DFT results

formula & symmetry & experimental value & theory & result \\
\hline
BeSnSb$_2$ & I$\bar{4}$2d & - & r²SCAN+rVV10 shifted to the HSE06 gap & refractive index in the long-wavelength limit 3.62; high-frequency dielectric constant 13.1; refractive index n (λ = 589 nm) 4.91; long-wavelength birefringence 0.180; Δn(589 nm) 0.877; direct-transition absorption onset at α = 1 × 10⁴ cm⁻¹ 1.61 eV \\
HgCdS$_2$ & R3m & - & r²SCAN+rVV10 shifted to the HSE06 gap & refractive index in the long-wavelength limit 2.61; high-frequency dielectric constant 6.80; refractive index n (λ = 589 nm) 2.67; long-wavelength birefringence 0.039; Δn(589 nm) 0.019; direct-transition absorption onset at α = 1 × 10⁴ cm⁻¹ 1.14 eV \\
IrSeCl & P3m1 & - & r²SCAN+rVV10 shifted to the HSE06 gap & refractive index in the long-wavelength limit 2.85; high-frequency dielectric constant 8.10; refractive index n (λ = 589 nm) 3.15; long-wavelength birefringence 0.511; Δn(589 nm) 0.627; direct-transition absorption onset at α = 1 × 10⁴ cm⁻¹ 2.64 eV \\
C$_{17}$H$_{16}$N$_2$O$_4$S & P$\bar{1}$ & - & r²SCAN+rVV10 shifted to the HSE06 gap & refractive index in the long-wavelength limit 1.87; high-frequency dielectric constant 3.50; refractive index n (λ = 589 nm) 1.99; long-wavelength birefringence 0.525; Δn(589 nm) 0.723; Abbe number (ν$_d$) 6.1 \\
C$_6$H$_4$O$_2$NCl & P$\bar{1}$ & - & r²SCAN+rVV10 shifted to the HSE06 gap & refractive index in the long-wavelength limit 1.81; high-frequency dielectric constant 3.26; refractive index n (λ = 589 nm) 1.86; long-wavelength birefringence 0.540; Δn(589 nm) 0.612; Abbe number (ν$_d$) 21 \\
K2PdPtO4 & Amm2 & - & r²SCAN shifted to the HSE06 gap & refractive index in the long-wavelength limit 2.49; high-frequency dielectric constant 6.19; long-wavelength birefringence 1.679; Δn(589 nm) 0.509; direct-transition absorption onset at α = 1 × 10⁴ cm⁻¹ 1.66 eV; calculated absorption onset energy minus bandgap 0.07 eV \\
Ca6As2PCl3 & C2/m & - & r²SCAN+rVV10 shifted to the HSE06 gap & refractive index in the long-wavelength limit 2.35; high-frequency dielectric constant 5.50; refractive index n (λ = 589 nm) 2.67; long-wavelength birefringence 0.054; Δn(589 nm) 0.206; direct-transition absorption onset at α = 1 × 10⁴ cm⁻¹ 2.28 eV \\
fergusonite GdNbO$_4$ & - & - & r²SCAN shifted to the HSE06 gap & refractive index in the long-wavelength limit 2.12; high-frequency dielectric constant 4.50; refractive index n (λ = 589 nm) 2.17; long-wavelength birefringence 0.103; Δn(589 nm) 0.113; Abbe number (ν$_d$) 36 \\
MgZn$_7$O$_8$ & P3m1 & - & r²SCAN shifted to the HSE06 gap & refractive index in the long-wavelength limit 1.89; high-frequency dielectric constant 3.58; refractive index n (λ = 589 nm) 1.96; long-wavelength birefringence 0.008; Δn(589 nm) 0.006; Abbe number (ν$_d$) 12 \\
EuCm(PO$_4$)$_2$ & I$\bar{4}$m2 & - & r²SCAN shifted to the HSE06 gap & refractive index in the long-wavelength limit 1.80; high-frequency dielectric constant 3.24; refractive index n (λ = 589 nm) 1.86; long-wavelength birefringence 0.106; Δn(589 nm) 0.128; Abbe number (ν$_d$) 9.5 \\
CaY2Si3O10 & P-1 & - & r²SCAN shifted to the HSE06 gap & refractive index in the long-wavelength limit 1.71; high-frequency dielectric constant 2.94; refractive index n (λ = 589 nm) 1.73; long-wavelength birefringence 0.016; Δn(589 nm) 0.016; Abbe number (ν$_d$) 65 \\
ZnIn$_2$Cl$_2$F$_2$ & C2/m & - & r²SCAN+rVV10 shifted to the HSE06 gap & refractive index in the long-wavelength limit 2.19; high-frequency dielectric constant 4.78; refractive index n (λ = 589 nm) 2.43; long-wavelength birefringence 0.316; Δn(589 nm) 0.555; direct-transition absorption onset at α = 1 × 10⁴ cm⁻¹ 2.22 eV \\
Ba$_6$Ge$_2$NF & P2$_1$/c & - & r²SCAN+rVV10 shifted to the HSE06 gap & refractive index in the long-wavelength limit 3.65; high-frequency dielectric constant 13.3; refractive index n (λ = 589 nm) 3.27; long-wavelength birefringence 0.079; Δn(589 nm) 0.242; direct-transition absorption onset at α = 1 × 10⁴ cm⁻¹ 0.86 eV \\
Cs$_3$AuF$_6$ & P4/mnc & - & r²SCAN shifted to the HSE06 gap & refractive index in the long-wavelength limit 1.56; high-frequency dielectric constant 2.44; refractive index n (λ = 589 nm) 1.58; long-wavelength birefringence 0.083; Δn(589 nm) 0.091; Abbe number (ν$_d$) 53 \\
CaTi4N6 & Cmcm & - & r²SCAN shifted to the HSE06 gap & refractive index in the long-wavelength limit 3.40; high-frequency dielectric constant 11.5; refractive index n (λ = 589 nm) 3.48; long-wavelength birefringence 0.314; Δn(589 nm) 0.438; direct-transition absorption onset at α = 1 × 10⁴ cm⁻¹ 1.51 eV \\
Al$_4$As$_2$O$_9$ & Pbam & - & r²SCAN shifted to the HSE06 gap & refractive index in the long-wavelength limit 1.81; high-frequency dielectric constant 3.29; refractive index n (λ = 589 nm) 1.84; long-wavelength birefringence 0.024; Δn(589 nm) 0.028; Abbe number (ν$_d$) 43 \\
C$_8$H$_{12}$O$_8$Si & P$\bar{4}$2$_1$c & - & r²SCAN+rVV10 shifted to the HSE06 gap & refractive index in the long-wavelength limit 1.54; high-frequency dielectric constant 2.37; refractive index n (λ = 589 nm) 1.55; long-wavelength birefringence 0.097; Δn(589 nm) 0.102; Abbe number (ν$_d$) 67 \\
MnAl2Sb2(PO4)6 & R-3 & - & r²SCAN+U shifted to the HSE06 gap & refractive index in the long-wavelength limit 1.64; high-frequency dielectric constant 2.70; refractive index n (λ = 589 nm) 1.66; long-wavelength birefringence 0.006; Δn(589 nm) 0.006; Abbe number (ν$_d$) 61 \\
K$_2$MnF$_5$·H$_2$O & P2$_1$/m & refractive index = 1.423 (single crystal, at 656 nm, greatest principal value) & r²SCAN+U shifted to the HSE06 gap & refractive index in the long-wavelength limit 1.45; high-frequency dielectric constant 2.11; refractive index n (λ = 589 nm) 1.46; long-wavelength birefringence 0.037; Δn(589 nm) 0.040; Abbe number (ν$_d$) 64 \\
Na2SrCl4 & Cmcm & - & r²SCAN+rVV10 shifted to the HSE06 gap & refractive index in the long-wavelength limit 1.65; high-frequency dielectric constant 2.73; refractive index n (λ = 589 nm) 1.67; long-wavelength birefringence 0.021; Δn(589 nm) 0.022; Abbe number (ν$_d$) 48 \\
Zn$_4$AsNI$_2$ & I$\bar{4}$ & - & r²SCAN shifted to the HSE06 gap & refractive index in the long-wavelength limit 2.49; high-frequency dielectric constant 6.19; refractive index n (λ = 589 nm) 2.71; long-wavelength birefringence 0.085; Δn(589 nm) 0.140; direct-transition absorption onset at α = 1 × 10⁴ cm⁻¹ 2.25 eV \\
LiBaSF & P4/nmm & - & r²SCAN shifted to the HSE06 gap & refractive index in the long-wavelength limit 1.91; high-frequency dielectric constant 3.66; refractive index n (λ = 589 nm) 1.96; long-wavelength birefringence 0.026; Δn(589 nm) 0.028; Abbe number (ν$_d$) 26 \\
(ClO$_2$)GeF$_5$ & C222$_1$ & - & r²SCAN+rVV10 shifted to the HSE06 gap & refractive index in the long-wavelength limit 1.61; high-frequency dielectric constant 2.61; refractive index n (λ = 589 nm) 1.65; long-wavelength birefringence 0.201; Δn(589 nm) 0.225; Abbe number (ν$_d$) 21 \\
Al$_2$AmSi$_2$O$_8$ & P$\bar{3}$c1 & - & r²SCAN shifted to the HSE06 gap & refractive index in the long-wavelength limit 1.64; high-frequency dielectric constant 2.68; refractive index n (λ = 589 nm) 1.67; long-wavelength birefringence 0.005; Δn(589 nm) 0.002; direct-transition absorption onset at α = 1 × 10⁴ cm⁻¹ 3.67 eV \\